Simulation summary

formula, space group, system, theory, result
Y5Pb2O12, #12, -, r2SCAN meta-GGA, density of states N(E) averaged over approximately E_F ± 0.4 eV 0.719 states/eV per atom
TaNb2W5, Cmmm, -, r2SCAN meta-GGA, density of states N(E) averaged over approximately E_F ± 0.4 eV 0.518 states/eV per atom; energy relative to the ordered I4/mmm structure -6.904 meV per atom
NbCo6Ag5, #65, -, r2SCAN meta-GGA, density of states N(E) averaged over approximately E_F ± 0.4 eV 0.670 states/eV per atom; spin polarisation in the vicinity of the Fermi level -35.20 %; maximum local spin moment 1.901 μB
LuTi3N4, #194, -, r2SCAN meta-GGA, density of states N(E) averaged over approximately E_F ± 0.4 eV 0.362 states/eV per atom; G_Hill 180.3 GPa; E_VRH 440.1 GPa; C11 496.1 GPa; C12 137.7 GPa; C13 146.9 GPa
Zr5VC6, #12, -2.25% biaxial strain in the (001) plane, r2SCAN meta-GGA, density of states N(E) averaged over approximately E_F ± 0.4 eV 0.254 states/eV per atom; strain energy 21.66 meV per atom; avg. in-plane stress (+ = tension) -12.76 GPa
ordered GaP0.5As0.5, #164, on the lattice of Al2PAs, TPSS, density of states N(E) averaged over approximately E_F ± 0.4 eV 0.341 states/eV per atom
Mn2Cd5Ga, #55, -, HSE06 hybrid DFT, density of states N(E) averaged over approximately E_F ± 0.4 eV 0.378 states/eV per atom; spin polarisation in the vicinity of the Fermi level -20.39 %; maximum local spin moment 4.514 μB
ordered Mo1.5W1.5Sn, #148, -, r2SCAN meta-GGA, density of states N(E) averaged over approximately E_F ± 0.4 eV 0.523 states/eV per atom